Simulation summary

According to PBEsol, a (100) film of CaMgGa2Al (thickness ≈ 11 Å) has a DOS within ~0.2 eV of EF of 0.420 states/eV per atom.
At the HSE06 level, Au16Al7Ge (Cmmm) (middle pair) shows a DOS within ~0.4 eV of EF of 0.210 states/eV per atom.
According to LDA, orthorhombic Co2Si has a DOS within ~0.4 eV of EF of 1.060 states/eV per atom, a spin polarization P close to the Fermi level of -5.10 % and a largest single-site spin moment (m_max) of 0.237 μB.
According to r2SCAN+rVV10, a (110)-oriented elpasolite Rb2NaCrF6 surface (film 5.9 angstroms in thickness) has a largest single-site spin moment (m_max) of 2.496 μB.
According to PET-OMat-S (machine-learned potential), neutral antisite copper on the silver sublattice in NiAgCu2 (I4/mmm) (32-atom supercell, elemental reference states) has an E_f of -0.32 eV.
At the MACE-MPA-0 (machine-learned potential) level, a neutral Ti vacancy (next to 8 Ni and 6 Ti) in Ti3MoNi2 (P4/mmm) (24-atom cell, from the pure elements) shows an E_f of 2.14 eV.
According to HSE03+SOC, a (110)-oriented Mg2AuSn surface (P4/mmm) (film 6.9 angstroms in thickness) (remark: doubtful) has a DOS within ~0.2 eV of EF of 0.433 states/eV per atom.
At the HSE06 level, a neutral Si vacancy (site 6 of 6) in SnSi3C (R3m) (40-atom cell, from the pure elements) (remark: doubtful: it includes the strain energy of another functional's geometry) shows an E_f of -0.44 eV.
At the LDA level, the (110) surface of Al2AsBi (I-42d) (10.6 Å film) shows an electron affinity χ of 4.46 eV.
At the PBEsol level, an arsenic-on-germanium substitution in Fe4GaGe3 (R3) (1 out of 12) shows a DOS within ~0.4 eV of EF of 0.858 states/eV per atom, a spin polarization P close to the Fermi level of -51.43 %, a net spin magnetic moment per cell of 19.35 μB and a largest single-site spin moment (m_max) of 1.497 μB.
At the r²SCAN level, a neutral I-on-Na antisite in NaICl2 (R-3m) (28-atom cell) shows a calculated widest band gap in the vicinity of the Fermi level of 1.241 eV and a calculated gap between the highest occupied and lowest unoccupied levels of 0.230 eV.
According to HSE06, a selenium-on-boron substitution in AlB2-type MoB2 (2.78% Se substitution) has a DOS within ~0.4 eV of EF of 0.334 states/eV per atom.